Calculated properties

formula & symmetry & system & theory & remark & result \\
\hline
amorphous SiO$_2$ slab carrying 4.1 F atoms per nm² of surface & - & etch step (*O)3SiF + FNO(g) → (*O)2SiF2 + *ONO (FNO breaking the Si-O back bond), cleavage of the 1.64 Å bond of the Si initially coordinated by F at 1.56 Å and O at 1.61, 1.62 and 1.64 Å, cell area 1.45 nm² & transition-state theory on HSE06-D3(BJ)//r²SCAN+rVV10 with a CCSD(T) cluster correction & r2SCAN+rVV10 missed its lab check on barriers; a lower path may exist; one patch of a glass that a learned potential made; one site of one small amorphous model; the surface is metastable, as it has a lower form & log10 of the rate of crossing the barrier in s⁻¹ (from the gas at 1 Torr, per free site, 25 °C) -7.7; log10 of the rate of crossing the barrier in s⁻¹ (from the gas at 1 Torr, per free site, 250 °C) -3.9; log10 of the rate of crossing the barrier in s⁻¹ (from the gas at 1 Torr, per free site, 600 °C) -1.6; log10 of the rate constant of crossing the barrier in s⁻¹ (from the adsorbed state, 25 °C) 0.0; log10 of the rate constant of crossing the barrier in s⁻¹ (from the adsorbed state, 250 °C) 5.2; log10 of the rate constant of crossing the barrier in s⁻¹ (from the adsorbed state, 600 °C) 8.0 \\
bare tetragonal SrTiO3(001), SrO-ended & - & ordered monolayer of the phosphonic acid C18H39O3P (R-PO(OH)2 → RPO3H* + H*, R = octadecyl, H* on a surface anion), 4.95 × 10¹⁴ molecules/cm², 3 per cell & rev-vdW-DF2 & - & number of gauche bonds in the tails 0 per cell; mean number of bonds to the surface 3.67 per molecule; mean bond length from the molecule's O to the surface's Sr 2.71 Å \\
gaseous TeO2(OH)2 & - & name: dihydroxodioxotellurium & G0W0@ωB97X-D3(BJ)//ωB97X-D3(BJ) & not checked against measurements & binding energy of occupied level 8 (counted from the highest, with levels of like energy grouped) 19.0 eV; binding energy of occupied level 9 (counted from the highest, with levels of like energy grouped) 21.4 eV; binding energy of occupied level 10 (counted from the highest, with levels of like energy grouped) 29.4 eV; binding energy of occupied level 11 (counted from the highest, with levels of like energy grouped) 30.3 eV; binding energy of occupied level 12 (counted from the highest, with levels of like energy grouped) 32.7 eV; binding energy of occupied level 13 (counted from the highest, with levels of like energy grouped) 33.6 eV \\
beta-silicon nitride & P6$_3$/m, hexagonal & Hf$_{\mathrm{Si}}$-O$_{\mathrm{N}}$ complex, charge 0, spin 1/2, on the N site with 3 Si at a mean 1.73 Å, about Cs symmetry, nucleus: O with 2 Si at 1.70 Å and 1 Hf at 2.08 Å, part of the defect, 2.08 Å from the atom with the most spin & r²SCAN on HSE06 geometries & this charge is never the stable one; in a test radical the isotropic part was over 25% off the all-electron value & isotropic ¹⁷O hyperfine coupling a 0.05 MHz; axial ¹⁷O hyperfine coupling b (A∥ = a + 2b) -2.04 MHz \\
reaction Sc(N(CH3)2)3(g) + 3 SiH2I2(g) → ScSi(s) + 2 SiHI3(g) + 3 CH3NCH2(g) + 7/2 H2(g) & - & - & r²SCAN+rVV10//rev-vdW-DF2 & this method missed its lab check, putting depositions too far uphill & electronic reaction energy 2.99 eV; reaction free energy with each gas at 1 bar (200 °C) -0.19 eV; reaction free energy with each gas at 1 bar (300 °C) -0.74 eV; reaction free energy with each gas at 1 bar (400 °C) -1.31 eV \\
aluminum antimonide (AlSb) & F-43m, cubic & under (111)[11-2] shear, all other stress components relaxed & RPBE & the same calculation in r2SCAN missed its lab check & ideal shear strength (first peak of the true stress) 3.80 GPa \\
prereactive complex in the gas-phase abstraction reaction of Ti(CH$_3$)Cl$_3$ with NH$_2$ forming Ti(CH$_2$)Cl$_3$ and NH$_3$ & - & doublet state & PW6B95-D3(BJ)//ωB97X-D3(BJ) & not checked against measurements & enthalpy at 298 K relative to the separated reactants -67.6 kJ/mol \\
a shorted capacitor of polar (Pca21) Hf0.5Zr0.5O2 (001) between Mo(110) electrodes & - & 8 cation planes thick, ordered alloy, bcc Mo strained to fit the film, abrupt single-domain model, polarization counted from cubic fluorite, with Hf in place of all the outermost cations at its top interface, polarized away from the top interface & PBEsol on r²SCAN+rVV10 geometries & not checked against measurements & out-of-plane electric field in the film (negative if it opposes the polarization) 0.5 MV/cm \\
Si-Si cleavage reaction between F⁻(aq) and the SiH(SiH$_3$)$_2$-SiH$_3$ cluster model of silicon & - & 6 extra explicit H2O, [etchant] = 1 M, direct route, no adduct & PBE0-D3(BJ)/SMD//B3LYP-D4 & this method missed its lab check & Gibbs energy barrier at 25 °C (largest rise from the reactants or any minimum reached first) 123.3 kJ/mol; log10 of the Eyring rate per bond in s⁻¹ (25 °C, 1 mol/L of etchant) -8.8 \\
CH$_3$CH$_2$I* dissociation to C$_2$H$_5$* + I* on CH$_2$CHCHCH$_2$/Ru(0001) with 2.0 CH$_2$CHCHCH$_2$ species/nm² & - & lateral cell area: 1.02 nm² & harmonic transition-state theory on rev-vdW-DF2 & this method missed its lab check on clean surfaces' barriers; the barrier may be too low, as DFT didn't follow the whole path & log10 of the forward rate constant in s⁻¹ (200 °C) 11.7; log10 of the forward rate constant in s⁻¹ (300 °C) 12.0; log10 of the forward rate constant in s⁻¹ (400 °C) 12.3; log10 of the backward rate constant in s⁻¹ (300 °C, per site at unit coverages) -2.3 \\
gaseous YPhCl2⁻ & - & doublet, rearranged, anion of: dichloro(phenyl)yttrium & ωB97X-D3(BJ) & - & zero-point energy 2.486 eV \\
(Si2O)≡Si• + F near the interface of Hf$_{0.5}$Zr$_{0.5}$O$_2$/SiO$_2$ on Si(001) & - & bottom interface Si(001)/SiO$_2$, no. 4, 0.5 Å on the Si side & HSE06 & one site in one model; shallow levels aren't counted; a lower structure may be missing & stable charge across the gap of Si 0.00 e \\